DFT results

Crystal & System & Method & Remark & Result \\
\hline
a free-standing (111) film of 2 cation layers cut from monoclinic (P21/c) Hf0.5Zr0.5O2 & Hf and Zr in alternate planes, bare & r²SCAN+rVV10 & this method missed its lab check & cation layer 1–2 spacing change vs. bulk (layer 1 at surface, avg. of both sides) -1.2 % \\
unsupported (111) nanosheet comprising 5 cationic layers of c-ZrO2 (Fm-3m) & bare, held to its symmetry & r²SCAN+rVV10 & this method missed its lab check; keeps its phase only while its symmetry is held & cation layer 1–2 spacing change vs. bulk (layer 1 at surface, avg. of both sides) -1.7 %; cation layer 2–3 spacing change vs. bulk (layer 1 at surface, avg. of both sides) 0.2 % \\
free-standing slab model of the (011) surface of polar orthorhombic Pmn2_1 HfO2 containing 5 cation layers & indexed on a 3.4 × 5.1 × 3.8 Å cell, with 1 × (F⁻ added on the positive face and O replaced by F on the negative face) per 43 Å² cell & r²SCAN+rVV10 & not checked against measurements; it may have no barrier to the lower form; only metastable & deviation of the cation interplanar spacing d_1,2 from its bulk value (planes indexed from the surface with positive polarization charge) -1.2 %; deviation of the cation interplanar spacing d_2,3 from its bulk value (planes indexed from the surface with positive polarization charge) -0.2 %; deviation of the cation interplanar spacing d_3,4 from its bulk value (planes indexed from the surface with positive polarization charge) 0.0 %; deviation of the cation interplanar spacing d_4,5 from its bulk value (planes indexed from the surface with positive polarization charge) 0.0 % \\
4-cation-layer rutile (P42/mnm) GeO2(110) slab in vacuum & 2×1 cell, with 2 H2O taken up on each face per 36 Å² cell & r²SCAN+rVV10 & not checked against measurements & cation layer 1–2 spacing change vs. bulk (layer 1 at surface, avg. of both sides) 0.0 %; cation layer 2–3 spacing change vs. bulk (layer 1 at surface, avg. of both sides) -0.1 % \\